At the r2SCAN level, Cu15V9O32 (C2/m, no. 12) shows a shear modulus of 36 GPa and a modulus of elasticity in tension of 96 GPa.
According to r2SCAN+D4, tantalum diselenide (R-3m, no. 166) has a shear modulus of 26 GPa and a modulus of elasticity in tension of 63 GPa.
At the r2SCAN+rVV10 level, Na2BiSbSe4 (P2/m, no. 10) shows a shear modulus of 26 GPa and a modulus of elasticity in tension of 64 GPa.
According to r2SCAN+D3, CuHg3 (P63/mcm) has a shear modulus of 11.5 GPa and a modulus of elasticity in tension of 31.9 GPa.
According to r2SCAN, ZrIrZn (Cmcm, no. 63) has a shear modulus of 73 GPa and a modulus of elasticity in tension of 191 GPa.
According to r2SCAN, PbZnO2 (P63mc, no. 186) has a shear modulus of 19 GPa and a modulus of elasticity in tension of 48 GPa.
According to r2SCAN, Zr8Ru7OsTe8 (F-43m, no. 216) has a shear modulus of 68 GPa and a modulus of elasticity in tension of 177 GPa.
According to r2SCAN, CrMn4Si2 (P4/nmm, no. 129) has a shear modulus of 73 GPa and a modulus of elasticity in tension of 181 GPa.
At the r2SCAN level, Mn2Fe2BSb2 (I4/m, no. 87) shows a shear modulus of 51 GPa and a modulus of elasticity in tension of 128 GPa.
At the r2SCAN level, Ag3Ga3W2O12 (Ia-3d, no. 230) shows a shear modulus of 46 GPa and a modulus of elasticity in tension of 121 GPa.
At the r2SCAN level, calcium magnesium nitride (P-3m1, no. 164) shows a shear modulus of 82 GPa and a modulus of elasticity in tension of 198 GPa.
According to r2SCAN, Ca3SbN (Cmcm, no. 63) has a shear modulus of 34 GPa and a modulus of elasticity in tension of 83 GPa.